DFT results

crystal & symmetry & case & theory & D(E) averaged from about 0.4 eV below to about 0.4 eV above E$_F$ [states/eV per atom] \\
\hline
Ga$_2$V$_3$N & P4$_1$32 & C$_{\mathrm{N}}$, doped with 12.5% carbon & r2SCAN+D3(BJ)-ATM & 0.565 \\